formula & space group & case & functional & remark & result \\
\hline
calcium copper platinum silicide CaCuPtSi$_{2}$ & I$\bar{4}$m2 & - & r²SCAN & - & lowest optical phonon at the zone centre (negative if imaginary) 95.90 cm⁻¹ \\
TiSn$_{2}$S$_{2}$Se$_{4}$ & P$\bar{3}$m1 & - & MACE-MPA-0+D3(BJ) (machine-learned potential) & - & lowest optical phonon at the zone centre (negative if imaginary) 18.38 cm⁻¹ \\
Sn$_{3}$ZrS$_{7}$Se & R3m & - & PET-OMat-S (machine-learned potential) & - & lowest optical phonon at the zone centre (negative if imaginary) 17.88 cm⁻¹; mean lattice thermal conductivity at 300 K 1.648 W/(m K); lattice thermal conductivity across the c axis at 300 K 1.489 W/(m K); lattice thermal conductivity along the c axis at 300 K 1.967 W/(m K); mean lattice thermal conductivity at 300 K with a single isotope of each element 1.660 W/(m K) \\
NbHfSi$_{2}$O$_{7}$ & C2 & - & r²SCAN & - & lowest optical phonon at the zone centre (negative if imaginary) 131.0 cm⁻¹ \\
Sr$_{2}$AsCl & R$\bar{3}$m & +1% biaxial strain parallel to (0001) & r²SCAN & - & lowest optical phonon at the zone centre (negative if imaginary) 82.95 cm⁻¹; mean electronic relative permittivity 5.006; long-wavelength refractive index (mean over directions) 2.237 \\
ordered Zn$_{0.5}$Hg$_{0.5}$Se$_{0.75}$Te$_{0.25}$ & P3m1 & using the Cd$_{2}$Hg$_{2}$Se$_{3}$Te cell parameters & r²SCAN & - & lowest optical phonon at the zone centre (negative if imaginary) 23.01 cm⁻¹ \\
ScAuAg & I4mm & +1% uniaxial strain along [110] & r²SCAN & - & lowest optical phonon at the zone centre (negative if imaginary) 103.3 cm⁻¹ \\
ZrTe (zirconium monotelluride) & P$\bar{6}$m2 & +0.75% [11$\bar{2}$0] uniaxial strain & WC & - & lowest optical phonon at the zone centre (negative if imaginary) 200.1 cm⁻¹ \\
Sc-Zr compound ScZr$_{4}$ & I4/m & - & HSEsol & - & lowest optical phonon at the zone centre (negative if imaginary) 75.23 cm⁻¹ \\
vanadium iron fluoride VFeF$_{6}$ & R$\bar{3}$ & -1% biaxial strain parallel to (0001) & MACE-MPA-0 (machine-learned potential) & - & lowest optical phonon at the zone centre (negative if imaginary) 58.33 cm⁻¹ \\
yttrium aluminum nitride YAl$_{3}$N$_{4}$ & I$\bar{4}$2m & - & r²SCAN & - & lowest optical phonon at the zone centre (negative if imaginary) 238.0 cm⁻¹; mean electronic relative permittivity 5.115; long-wavelength refractive index (mean over directions) 2.262; birefringence (extraordinary less ordinary index) 0.014 \\
Hf-Fe-Ga compound HfFeGa$_{5}$ & P4/mmm & -2.4% [100] uniaxial strain & HSE06 & - & lowest optical phonon at the zone centre (negative if imaginary) 101.0 cm⁻¹ \\
A15 RhNb$_{3}$ & - & -2% biaxial strain parallel to (111) & r²SCAN & - & lowest optical phonon at the zone centre (negative if imaginary) 108.0 cm⁻¹ \\
Ta-Zn-Al compound Ta$_{2}$ZnAl & I4/mmm & - & SevenNet-l3i5 (machine-learned potential) & - & lowest optical phonon at the zone centre (negative if imaginary) 96.33 cm⁻¹ \\
Rb2AgAlBr6 & Fm-3m & on the lattice of Rb2AgAlCl6 & PBEsol & - & lowest optical phonon at the zone centre (negative if imaginary) -46.36 cm⁻¹; birefringence (extraordinary less ordinary index) 0.000 \\
Mn3Al & Fm-3m & - & HSE06 & not the ground state; doubtful & lowest optical phonon at the zone centre (negative if imaginary) 161.9 cm⁻¹ \\
rubidium palladium oxide Rb$_{2}$PdO$_{2}$ & Cmc2$_{1}$ & - & r²SCAN & - & lowest optical phonon at the zone centre (negative if imaginary) 18.37 cm⁻¹ \\
Mg-Au-In compound MgAuIn & F$\bar{4}$3m & - & HSE06 & - & lowest optical phonon at the zone centre (negative if imaginary) 124.2 cm⁻¹ \\
Sb$_{3}$GaN$_{2}$As$_{2}$ & Amm2 & - & r²SCAN & - & lowest optical phonon at the zone centre (negative if imaginary) -155.3 cm⁻¹ \\
Cu$_{2}$LaGeSi & I4mm & - & PET-OMat-S (machine-learned potential) & - & lowest optical phonon at the zone centre (negative if imaginary) 68.09 cm⁻¹ \\
Cs$_{3}$H$_{2}$F & Immm & +1.5% biaxial strain parallel to (001) & r²SCAN & - & lowest optical phonon at the zone centre (negative if imaginary) 39.01 cm⁻¹; mean electronic relative permittivity 2.656; long-wavelength refractive index (mean over directions) 1.630 \\
Sc-Ti-Re compound ScTiRe$_{4}$ & F$\bar{4}$3m & using the ScTiMn$_{4}$ cell parameters & r²SCAN & - & lowest optical phonon at the zone centre (negative if imaginary) 115.0 cm⁻¹ \\
RbNaMg2P2 & P4mm & - & PBEsol & - & lowest optical phonon at the zone centre (negative if imaginary) 85.92 cm⁻¹ \\
Nb-Ir-Ti-Al compound NbIrTiAl & F$\bar{4}$3m & - & MACE-MPA-0 (machine-learned potential) & not the ground state & lowest optical phonon at the zone centre (negative if imaginary) 119.3 cm⁻¹ \\